Calculated properties

## WNiP in #189, relaxed using the r2SCAN functional
r2SCAN + SOC results
ballistic-limit conductance per cross-sectional area, current crossing the (0001) plane: 0.393 ×10¹⁵ S/m²
ballistic-limit conductance per cross-sectional area, current crossing the (10-10) plane: 0.434 ×10¹⁵ S/m²
ballistic-limit conductance per cross-sectional area, current crossing the (11-20) plane: 0.439 ×10¹⁵ S/m²
ballistic-limit conductance per cross-sectional area, current crossing the (10-11) plane: 0.412 ×10¹⁵ S/m²

## gaseous Ti(NMe2)2⁻, doublet, anion of: bis(dimethylamido)titanium
ωB97X-D3(BJ) results
net atomic charge of titanium in the Hirshfeld scheme: -0.18 e
Hirshfeld charge q(NMe2) of each dimethylamido ligand: -0.41 e
Hirshfeld spin density on Ti: 1.08
Hirshfeld spin population per dimethylamido ligand: -0.04

## NMe3 adsorbed on Ir(111), with a quarter layer of O in fcc hollows (2×2), coverage 0.98 per nm², intact
r2SCAN+rVV10 results
energy cost of deforming the surface to its adsorbed geometry: 0.26 eV
adsorbate deformation energy: 0.12 eV
interaction energy of adsorbate and substrate frozen in their adsorbed geometries: -2.04 eV
nonlocal correlation contribution to the adsorption energy (dispersion): -0.56 eV

## gaseous MoCl5(NHtBu)⁺, doublet, rearranged, cation of: (tert-butylamido)pentachloromolybdenum
ωB97X-D3(BJ) results
remark: the ion is at best metastable
shortest Mo–Cl distance: 2.155 Å
internuclear separation R(Mo–N): 2.174 Å